Simulation summary

InGaAs2 (space group Pmc21), (010) face, 14.4 Å thick; DFT (PBEsol); computed Eg: 0.5 eV [observed: bulk Ga0.5In0.5As (alloy, F-43m): band gap = 0.75 eV]
Ba6ZnHg2In3 (space group Immm); HSE06 hybrid DFT; V/N: 38 Å^3/atom